According to r2SCAN+rVV10 shifted to the HSE06 gap, CsHgRuBr6 (C2) has a calculated E_onset − Eg of 0.02 eV, a threshold energy for direct absorption of 10 per micrometer of 1.90 eV and an ideal solar cell efficiency for a 0.5 μm thick absorber with direct absorption only of 16.7 %. At the DFT-r2SCAN level, Sr4SnSi3 (Pmm2) shows a reflectivity for light of wavelength 450 nm of 40 %, a reflectivity for light of wavelength 550 nm of 43 %, a reflectivity for light of wavelength 633 nm of 36 % and a reflectivity for light of wavelength 650 nm of 35 %. According to DFT-r2SCAN, Y3Mn2Ru4 (P-1) has a total magnetic moment per atom of 0.23 Bohr magnetons per atom. According to DFT-r2SCAN, Mn5SiP2 (Immm) has a volumetric mass density of 5.57 g/cm3. At the DFT-r2SCAN level, Ta4Cu2N (Fd-3m) shows a DOS at EF of 0.48 per eV per atom. At the r2SCAN+rVV10 level, C4H18Cl4CoN8O4 (P21/c) shows an average volume of cobalt atoms by Bader partitioning of 10.1 Å³, an average volume of carbon atoms by Bader partitioning of 4.1 Å³, an average volume of oxygen atoms by Bader partitioning of 16.2 Å³, an average volume of nitrogen atoms by Bader partitioning of 15.5 Å³, an average volume of hydrogen atoms by Bader partitioning of 2.5 Å³ and an average volume of chlorine atoms by Bader partitioning of 30.9 Å³. At the DFT-r2SCAN level, ZrTaMoIr (F-43m) shows a volume per atom of 17.0 Å³ per atom. According to DFT-r2SCAN, Cu2HfSi (Cmcm) has a real part of the dielectric constant at a wavelength of 633 nm of 4.2 and an imaginary part of the dielectric function at 633 nm of 24. At the DFT-r2SCAN level, BaIrO5 (P-1) shows an elastic stiffness constant C11 of 88.5 GPa, an elastic stiffness constant C12 of 50.6 GPa, an elastic stiffness constant C13 of 44.2 GPa, an elastic stiffness constant C22 of 84.4 GPa, an elastic stiffness constant C23 of 47.2 GPa and an elastic stiffness constant C33 of 123 GPa. At the r2SCAN+rVV10 level, C10H8CoN8O2 (P-1) shows an energy above the convex hull of 370 meV/atom, a cohesive energy of the solid of 4.95 eV per atom and a volumetric mass density of 1.89 g/cm3. According to DFT-r2SCAN, Mn3RuN (Pmmm) has a n(Mn 3d) per atom summed over filled states of 5.5, a mean energy of the filled manganese 3d states measured from the Fermi level of -3.07 eV, a n(Ru 4d) per atom summed over filled states of 7.5, a mean energy of the filled ruthenium 4d states measured from the Fermi level of -2.40 eV, a n(N 2p) per atom summed over filled states of 4.4 and a mean energy of the filled nitrogen 2p states measured from the Fermi level of -5.84 eV. According to DFT-r2SCAN, PdIn8Sn2 (C2/m) has a reflectivity for light of wavelength 450 nm of 81 %, a reflectivity for light of wavelength 550 nm of 81 %, a reflectivity for light of wavelength 633 nm of 80 % and a reflectivity for light of wavelength 650 nm of 80 %. At the DFT-r2SCAN level, TaIrGa (P-62m) shows a shear modulus of 110 GPa, a Young's modulus E of 287 GPa, a Poisson's ratio of 0.30, a volumetric mass density of 15.9 g/cm3, a bulk modulus of 241 GPa and an AU of 0.06. At the r2SCAN+rVV10 level, SnSbTe3 (P2_1/m) shows a L* (CIELAB colour) of 80, a CIELAB a* (+ red, − green) of -1, a yellowness (b*) of -6 and a chroma in the CIE L*a*b* colour space of 6. At the r2SCAN+U level, Ba2MnO4 (I4/mmm) shows a volume per atom of 14.6 Å³ per atom. According to DFT-r2SCAN, ScHfAl (I4mm) has a real part of the dielectric constant at a wavelength of 633 nm of -4.0 and an imaginary part of the dielectric function at 633 nm of 24. At the DFT-r2SCAN level, MoPd9Zn2 (P4/mmm) shows a formation energy per atom of -0.25 eV per atom. At the r2SCAN shifted to the HSE06 gap level, KNpF4 (Cmmm) shows a threshold energy for direct absorption of 1 per micrometer of 4.31 eV, a calculated E_onset − Eg of 0.79 eV, a threshold energy for direct absorption of 10 per micrometer of 5.23 eV, an α_dir(589 nm) of 0.00 per μm and an ideal solar cell efficiency for a 0.5 μm thick absorber with direct absorption only of 0.1 %. At the r2SCAN+rVV10 level, C12H14BiBr5N2 (P21) shows a formation energy per atom of -0.20 eV per atom. At the DFT-r2SCAN level, CoPtGa2 (P4/mmm) shows a Co-3d N(EF) per eV per Co atom of 0.40, a Pt-5d N(EF) per eV per Pt atom of 0.32, a Ga-4s N(EF) per eV per Ga atom of 0.081 and a Ga-4p N(EF) per eV per Ga atom of 0.16. According to DFT-r2SCAN, Zr5Si2Te2 (Cmce) has a n(Te 5p) per atom summed over filled states of 4.3 and a mean energy of the filled tellurium 5p states measured from the Fermi level of -4.50 eV. At the r2SCAN+U level, Sr2ScMoO6 (P21/c) shows an elastic stiffness constant C44 of 76.4 GPa, an elastic stiffness constant C55 of 86.7 GPa, an elastic stiffness constant C66 of 94.5 GPa, an elastic stiffness constant C15 of 1.4 GPa, an elastic stiffness constant C25 of 0.1 GPa and an elastic stiffness constant C35 of -8.1 GPa. At the DFT-r2SCAN level, Y2IrZn (Fm-3m) shows a ratio of absorption cross-section to particle volume for a small sphere suspended in water at wavelengths of 400 to 700 nm of 19 μm²/μm³ and a ratio of absorption cross-section to particle volume for a small sphere suspended in water at wavelengths of 700 to 1350 nm of 8.3 μm²/μm³. According to r2SCAN+U, GdCrF6 (R-3) has a magnitude of e²qQ/h at the Cr site of 0.648 MHz, a highest zero-field quadrupole resonance frequency of the Cr nuclei of 0.324 MHz, an EFG tensor eigenvalue Vzz for F of 8.82 ×10²¹ V/m² and an asymmetry parameter of the electric field gradient at F of 0.12.